[HSE] Cd2Be3STe4 (R3m): theoretical energy band gap = 1.38 eV
[PET-OMAD-S (machine-learned potential)] MoPt6Zn (No. 123): cell volume per atom = 14.7 A^3/atom